Calculated properties

compound	system	functional	remark	result
amorphous 1:1:2 indium-gallium-zinc oxide	O atom (neighbours Ga at 1.92 Å (which has 5 O), Zn at 2.04 Å (4 O), Zn at 2.14 Å (4 O), In at 2.19 Å (6 O); 2.29 Å from the defect) at an O vacancy holding one H (charge +1; as H on metal; the missing O was bonded to 1 In, 1 Ga and 2 Zn; nearest metals Zn at 1.6 Å, In at 2.0 Å, Ga at 2.5 Å, Zn at 3.1 Å and Zn at 3.3 Å)	r2SCAN	such values missed their lab check; a learned potential made the glass; includes a lasting rearrangement of the glass	C_Q(¹⁷O) -1.87 MHz; EFG tensor asymmetry 0.27
amorphous In-Ga oxide (In:Ga = 1:2)	O atom (bonded to 1 In and 2 Ga at 1.84 to 2.17 Å) (the higher in coupling of 2 such), defect-free, quenched sample 1	r2SCAN	such values missed their lab check; a learned potential made the glass	C_Q(¹⁷O) 4.37 MHz; EFG tensor asymmetry 0.79
amorphous form of InGaZnO4	O atom (bonded to 2 In and 1 Ga; 3.88 Å from the defect) at an O vacancy holding one H (charge +1; as H on metal; the missing O was bonded to 1 Ga and 2 Zn; nearest metals Ga at 1.7 Å, Zn at 2.2 Å, Zn at 2.3 Å, Ga at 3.2 Å and Ga at 3.4 Å)	LAK on r2SCAN geometries	such values missed their lab check; a learned potential made the glass	C_Q(¹⁷O) -4.62 MHz
amorphous In-Zn mixed oxide with a molar In-to-Zn ratio of 1:2	O atom (bonded to 1 In and 3 Zn; 3.15 Å from the defect) at an O vacancy (charge +2; the missing O was bonded to 1 In and 3 Zn; nearest metals In at 2.3 Å, Zn at 2.4 Å, Zn at 2.5 Å, Zn at 2.7 Å and Zn at 3.3 Å)	r2SCAN	such values missed their lab check; a learned potential made the glass	C_Q(¹⁷O) -1.94 MHz; EFG tensor asymmetry 0.54
amorphous In-Zn mixed oxide with a molar In-to-Zn ratio of 1:1	O atom (bonded to 3 In and 1 Zn; 2.96 Å from the defect) at interstitial H (charge -1; as H on metal; nearest metals Zn at 1.6 Å, In at 2.1 Å, In at 2.3 Å, Zn at 2.6 Å and Zn at 3.1 Å)	LAK on r2SCAN geometries	such values missed their lab check; a learned potential made the glass; usually not the lowest form at this charge; includes a lasting rearrangement of the glass	C_Q(¹⁷O) 2.64 MHz
amorphous 10:1:1 indium-gallium-zinc oxide	O atom (bonded to 3 In and 1 Ga; 3.32 Å from the defect) at interstitial H (charge -1; as H on metal; nearest metals In at 1.8 Å, In at 1.9 Å, Ga at 3.1 Å, Ga at 3.3 Å and In at 3.3 Å)	r2SCAN	such values missed their lab check; a learned potential made the glass; usually not the lowest form at this charge; includes a lasting rearrangement of the glass	C_Q(¹⁷O) -2.49 MHz; EFG tensor asymmetry 0.67
amorphous 1:1:4 indium-gallium-zinc oxide	O atom (bonded to 3 Zn at 1.87 to 1.96 Å), pristine, quenched model 2	r2SCAN with semicore states	such values missed their lab check; a learned potential made the glass	C_Q(¹⁷O) 3.21 MHz
amorphous 4:1:1 indium-gallium-zinc oxide	O atom (bonded to 2 In, 1 Ga and 1 Zn at 1.83 to 2.27 Å), pristine, quenched model 1	LAK on r2SCAN geometries	such values missed their lab check; a learned potential made the glass; the sign means little, as η is near 1	C_Q(¹⁷O) -2.73 MHz